We ran hybrid DFT (HSE06) on Au on Si's site next to N on Si's site in diamond cubic Si (Fd-3m) (charge -1, spin 1/2, about Cs symmetry, nucleus: Si with 4 Si at 2.36 to 2.37 Å, 5.9 Å from the atom with the most spin, mean of 2 alike) and found that its atomic spin population (Voronoi partitioning) is 0.034 electrons, its site-projected net spin of s character (PAW sphere) is 0.004 electrons, its integrated p spin density inside the atomic PAW sphere is 0.012 electrons and its d-orbital spin population in the atom's PAW sphere is 0.001 electrons. We ran r2SCAN on HSE06 geometries on interstitial O in α-quartz SiO2 (P3221) (charge -1, spin 1/2, about C1 symmetry, nucleus: O with 2 Si at 1.69 to 1.80 Å, part of the defect, 1.98 Å from the atom with the most spin) and found that its atomic spin population (Voronoi partitioning) is 0.464 electrons. We ran hybrid DFT (HSE06) on the N_C-P_C associate in 4H-SiC (P63mc, #186) (4H polytype, charge +1, spin 1/2, on the hexagonal site of C and the hexagonal site of C, about C1 symmetry, nucleus: Si with 3 C at 1.87 to 1.89 Å and 1 N at 1.90 Å, 2.74 Å from the atom with the most spin) (remark: sensitive to the k-mesh) and found that its atomic spin population (Voronoi partitioning) is 0.089 electrons, its integrated p spin density inside the atomic PAW sphere is 0.013 electrons and its d-orbital spin population in the atom's PAW sphere is 0.015 electrons. We ran PBEsol on HSE06 geometries on the Fe_i defect in β-Si3N4 (charge +1, spin 3/2, about S6 symmetry, nucleus: Fe with 6 N at 2.44 Å, part of the defect and with the most spin) and found that its atomic spin population (Voronoi partitioning) is 2.876 electrons. When the Ti_Hf defect in ordered Hf0.5Zr0.5O2 (Pc, #7) (polar orthorhombic phase, Hf and Zr in alternate (001) planes, charge -2, spin 1, about C1 symmetry, nucleus: Hf with 7 O at 2.06 to 2.29 Å, 3.53 Å from the atom with the most spin) is calculated with hybrid DFT (HSE06), the atomic spin population (Voronoi partitioning) is 0.002 electrons and the d-orbital spin population in the atom's PAW sphere is 0.002 electrons. We ran DD-PBE0 on HSE06 geometries on the La_Hf defect in monoclinic HfO2 (charge +1, spin 1, about C1 symmetry, nucleus: Hf with 7 O at 2.04 to 2.18 Å, 2.04 Å from the atom with the most spin) (remark: a lower, rearranged state exists) and found that its atomic spin population (Voronoi partitioning) is -0.023 electrons. We ran PBEsol on HSE06 geometries on Fe on Ti's site in anatase TiO2 (I41/amd) (charge -1, spin 5/2, about D2d symmetry, nucleus: Fe with 6 O at 1.98 to 2.04 Å, part of the defect and with the most spin) and found that its atomic spin population (Voronoi partitioning) is 3.971 electrons. When the H_i defect in C-type Y2O3 (charge 0, spin 1/2, about C3 symmetry, nucleus: Y with 6 O at 2.27 to 2.29 Å, 4.38 Å from the atom with the most spin, mean of 3 alike) is calculated with DD-PBE0 on HSE06 geometries (remark: this charge is never the stable one), the atomic spin population (Voronoi partitioning) is 0.001 electrons. We ran r2SCAN on HSE06 geometries on the Sn_Zn-V_Zn associate in wurtzite ZnO (P63mc, #186) (charge +2, spin 1, about Cs symmetry, nucleus: Sn with 5 O at 1.93 to 2.33 Å, part of the defect, 4.42 Å from the atom with the most spin) and found that its atomic spin population (Voronoi partitioning) is -0.001 electrons. When the Mn_Ga defect in InGaZnO4 (P2/m, #10) (Ga and Zn ordered in rows, charge 0, spin 2, about Cs symmetry, nucleus: In with 6 O at 2.14 to 2.25 Å, 3.63 Å from the atom with the most spin, mean of 2 alike) is calculated with r2SCAN on HSE06 geometries, the atomic spin population (Voronoi partitioning) is 0.003 electrons. When B on Ge's site next to a vacancy of Si in zinc-blende SiGe (F-43m) (an ordered alloy, charge -1, spin 1, about C3v symmetry, nucleus: Ge with 4 Si at 2.40 to 2.41 Å, 4.08 Å from the atom with the most spin, mean of 3 alike) is calculated with PBEsol on HSE06 geometries (remark: the ground state is unsure), the atomic spin population (Voronoi partitioning) is 0.025 electrons.